{"compound": "SiH₂I* → SiH₂* + I* on the Si-terminated TaSi₂(101̄2) surface", "method": "optB88-vdW//rev-vdW-DF2", "remark": "not checked against measurements; the surface itself rearranges", "ΔE of reaction with adsorbates at infinite separation [eV]": -0.59}
{"compound": "surface step C₂H₅* + O* → CH₃CH* + OH* on the (110) face of tungsten", "method": "optB88-vdW//rev-vdW-DF2", "remark": "not checked against measurements", "ΔE of reaction with adsorbates at infinite separation [eV]": 0.82}
{"compound": "bond-breaking step RuOF* → RuO* + F* on iodine-precovered ruthenium (0001), 5.9 I nm⁻²", "system": "surface cell area 1.02 nm²", "method": "r2SCAN+rVV10//rev-vdW-DF2", "remark": "this method puts whole depositions too far uphill", "ΔE of reaction with adsorbates at infinite separation [eV]": -0.41}
{"compound": "CNH₂(ads) → NH₂(ads) + C(ads) on mixed-terminated (Co/Si) CoSi(100)", "method": "optB88-vdW//rev-vdW-DF2", "remark": "not checked against measurements; the surface itself rearranges", "ΔE of reaction with adsorbates at infinite separation [eV]": -0.03}
{"compound": "the reaction PO* → O* + P* on Ru/Si-terminated CsCl-type RuSi(110)", "method": "optB88-vdW//rev-vdW-DF2", "remark": "not checked against measurements", "ΔE of reaction with adsorbates at infinite separation [eV]": 0.03}
{"compound": "methylated amorphous SiO₂ with 2.8 Si-CH₃/nm² and 1.4 OH/nm² (model of SiOCH)", "system": "reaction [C2H3O2]* + Ru(cymene)(chd) → [C2H3O2]Ru(cymene)* + chd (Ru(cymene)(chd) = (1,3-cyclohexadiene)(p-cymene)ruthenium) at a full inhibitor layer of acetic acid (bound by AcOH + OH* → C2H3O2* + H2O; 0.7 per nm²), 1.45 nm² supercell", "method": "optB88-vdW//r2SCAN+rVV10", "remark": "not checked against measurements; one patch of a glass that a learned potential made; the slab may have a lower form", "reaction energy including product desorption, relative to the separated reactants [eV]": 1.80}
{"compound": "HCl* + * → Cl* + H* on Al-terminated RuAl(100), with * a surface site", "method": "RPBE//rev-vdW-DF2", "remark": "not checked against measurements", "ΔE of reaction with adsorbates at infinite separation [eV]": -1.82}
{"compound": "reaction SiCl* → Cl* + Si* on Mo/Si-terminated tetragonal MoSi2(110)", "method": "RPBE//rev-vdW-DF2", "remark": "not checked against measurements", "ΔE of reaction with adsorbates at infinite separation [eV]": -0.19}
{"compound": "SiH₃* → SiH₂* + H* on the Ni/Si-terminated NiSi(010) surface (lattice parameters b < a < c)", "method": "rev-vdW-DF2", "remark": "not checked against measurements; a pose with a barely broken bond is lower", "ΔE of reaction with adsorbates at infinite separation [eV]": -0.71}
{"compound": "reaction Mo(PhEt)2* + O* → Mo(cyclo[C(CHCH3)CHCHCHCHCH])(PhEt)* + OH* on Mo(110)", "system": "PhEt: ethylbenzene", "method": "RPBE//rev-vdW-DF2", "remark": "this method puts whole depositions too far uphill", "ΔE of reaction with adsorbates at infinite separation [eV]": -1.07}
{"compound": "reaction Mo((CH3)3CNH)(NH)* → Mo((CH3)3CNH)N* + H* on Mo/N-terminated β-Mo2N(001)", "method": "rev-vdW-DF2", "remark": "this method puts whole depositions too far uphill", "ΔE of reaction with adsorbates at infinite separation [eV]": 0.20}
{"compound": "the reaction SiClN(CH3)2* → N(CH3)2* + SiCl* on Si-terminated ZrSi2(021) (axes c < a < b)", "method": "rev-vdW-DF2", "remark": "not checked against measurements", "ΔE of reaction with adsorbates at infinite separation [eV]": -0.81}
{"compound": "OSG network (SiCOH) of composition Si₃₂C₁₆O₄₈H₃₂ whose bridging units are 25% CH₂", "system": "reaction Si-O + HCl → Si-Cl + H-O of one molecule with one Si-O bond, attack at the Si of one SiO3C1 unit, 1.63 Å bond taken as typical, leaving O shared by 2 Si with a bridging angle of 140°", "method": "r2SCAN on r2SCAN+rVV10 geometries", "remark": "the same calculation in r2SCAN+rVV10 missed its lab check on reaction energies; the glass is a bond-switching model; the attacked bond doesn't fully break", "energy of reaction from the separated gas molecule and glass, negative when energetically favored [eV]": 1.29}
{"compound": "bare a-HfO₂", "system": "etch step F2(g) → 2 F (together on 1 Hf) (F2 breaking its F-F bond), 1.19 nm² surface cell", "method": "ωB97M-V//r2SCAN+rVV10", "remark": "not checked against measurements; one patch of a glass that a learned potential made", "reaction energy referenced to the separated reactants [eV]": -3.65}
{"compound": "amorphous Si3N4 with 4.3 NH2 and 4.3 NH per nm²", "system": "reaction [C2H3O2]* + Hf(NO3)4 → NO3* + [C2H3O2]Hf(NO3)3 at a full inhibitor layer of acetic acid (bound by AcOH + NH2* → C2H3O2* + NH3; 4.3 per nm²), less one molecule per cell,, 1.16 nm² cell", "method": "r2SCAN+rVV10", "remark": "not checked against measurements; its edge-sharing tetrahedra may be unusually reactive; one patch of a glass that a learned potential made; the slab has a lower form", "reaction energy before product desorption, relative to the separated reactants [eV]": -0.80, "reaction energy including product desorption, relative to the separated reactants [eV]": -0.03}
{"compound": "reaction Ir(Me-amd)(CO)* → Ir(Me-amd)* + CO* on Ir(111)", "system": "Me-amd: N,N'-dimethylacetamidinate", "method": "rev-vdW-DF2", "remark": "this method puts whole depositions too far uphill", "ΔE of reaction with adsorbates at infinite separation [eV]": 0.04}
{"compound": "the reaction CH3C(CH2)NCHC* → CH2C(CH2)NCHC* + H* on Ni-terminated δ-Ni2Si(100) (axes b < a < c)", "method": "RPBE//rev-vdW-DF2", "remark": "not checked against measurements; the surface itself rearranges", "ΔE of reaction with adsorbates at infinite separation [eV]": 0.47}
{"compound": "(001)-oriented Si with an otherwise H-saturated 2×1 surface reconstruction", "system": "reaction SnCl2(g) → SnCl2* (addition to dangling bonds; the Sn atom bridges the two sites) at the two atoms of one dimer (bare Ge and bare Ge), 2.36 nm² supercell", "method": "HSE06-D3(BJ)//r2SCAN+rVV10 with a ωB97M-V cluster correction", "remark": "not checked against measurements", "reaction energy ΔE_r with respect to the isolated reactants [eV]": -1.16}
{"compound": "amorphous Al₂O₃ with 7.2 OH per 100 Å² of surface", "system": "reaction O-H* + HfCl4 → O-HfCl3* + HCl, 1.11 nm² supercell", "method": "rev-vdW-DF2//r2SCAN+rVV10", "remark": "not checked against measurements; one patch of a glass that a learned potential made; other bonds change too; the slab has a lower form", "reaction energy before product desorption, relative to the separated reactants [eV]": -1.34, "reaction energy including product desorption, relative to the separated reactants [eV]": -1.12, "E_des of the gaseous product [eV]": 0.22}
{"compound": "Cu native-oxide surrogate, Cu₂O(100) with 5.6 bridging OH per square nanometer", "system": "reaction O-H* + RuO4 → O* and (RuO4·H)*, 1.43 nm² supercell", "method": "optB88-vdW//r2SCAN+rVV10", "remark": "not checked against measurements; its electronic state is in doubt", "reaction energy before product desorption, relative to the separated reactants [eV]": -1.01}
{"compound": "the reaction CH3CH2OH* → CH3CHOH* + H* on Ni(111)", "method": "optB88-vdW//rev-vdW-DF2", "remark": "not checked against measurements", "ΔE of reaction with adsorbates at infinite separation [eV]": 0.15}
{"compound": "H transfer from adsorbed cyclo[C(CH₃)(SiH)CHCHCHCH] to the Si-terminated PtSi(011) surface (indexed with b < a < c) to form adsorbed cyclo[C(CH₃)(Si)CHCHCHCH]", "method": "r2SCAN+rVV10//rev-vdW-DF2", "remark": "not checked against measurements", "ΔE of reaction with adsorbates at infinite separation [eV]": -0.36}
{"compound": "the reaction IrCl(CO)3* + AlCl3* → Ir(CO)3* + AlCl4* on Al/Ir-terminated IrAl(110)", "method": "RPBE//rev-vdW-DF2", "remark": "this method puts whole depositions too far uphill", "ΔE of reaction with adsorbates at infinite separation [eV]": -0.30}
{"compound": "the reaction AlBrCl* → AlBr* + Cl* on Al-terminated Al3Ti(110)", "method": "RPBE//rev-vdW-DF2", "remark": "this method puts whole depositions too far uphill", "ΔE of reaction with adsorbates at infinite separation [eV]": 0.28}
{"compound": "clean Cu(111) surface", "system": "reaction AlCl3 → AlCl2* + Cl*, 0.88 nm² supercell", "method": "optB88-vdW//r2SCAN+rVV10", "remark": "not checked against measurements", "reaction energy before product desorption, relative to the separated reactants [eV]": -1.10}
{"compound": "the reaction Ti(N(CH3)2)(NH2)(Cp)* → Ti(N(CH3)2)(Cp)* + NH2* on N/Ti-terminated TiN(100)", "method": "rev-vdW-DF2", "remark": "this method puts whole depositions too far uphill", "ΔE of reaction with adsorbates at infinite separation [eV]": 1.15}
{"compound": "the reaction Co(CH2CHCH2)(CO)2* → Co(CO)2* + CH2CHCH2* on Co(0001)", "method": "RPBE//rev-vdW-DF2", "remark": "this method puts whole depositions too far uphill", "ΔE of reaction with adsorbates at infinite separation [eV]": -0.09}
{"compound": "surface reaction Al(CH₃)₂* + Ti(CH₃)Cl₃* → Al(CH₃)₂Cl* + Ti(CH₃)Cl₂* on the Al-terminated γ-TiAl(110) surface", "method": "rev-vdW-DF2", "remark": "this method puts whole depositions too far uphill", "ΔE of reaction with adsorbates at infinite separation [eV]": 0.10}
{"compound": "the reaction Rh(CH2CHCH2)(CO)2* → Rh(CH2CHCH2)(CO)* + CO* on Si-terminated MnP-type RhSi(011) (axes b < a < c)", "method": "optB88-vdW//rev-vdW-DF2", "remark": "this method puts whole depositions too far uphill", "ΔE of reaction with adsorbates at infinite separation [eV]": -0.30}
{"compound": "dissociation step *CH₃CH → *CH₃ + *CH on the (111) facet of Pt", "method": "RPBE//rev-vdW-DF2", "remark": "not checked against measurements", "ΔE of reaction with adsorbates at infinite separation [eV]": -0.34}
{"compound": "bare AlN(10-10)", "system": "etch step *NH2 + *NH → *N + NH3(g) (NH3 forming from NH2 and a neighbouring NH; once the site has reacted with 3 HCl), 0.93 nm² cell", "method": "RPBE//r2SCAN+rVV10", "remark": "not checked against measurements; other bonds change too; the initial surface may have a lower form", "energy change of the step to separated products, at the best site found [eV]": 2.89}
{"compound": "SiF₃I* → SiF₂I* + F* on the Si-terminated NiSi₂(111) surface", "method": "rev-vdW-DF2", "remark": "not checked against measurements", "ΔE of reaction with adsorbates at infinite separation [eV]": -0.71}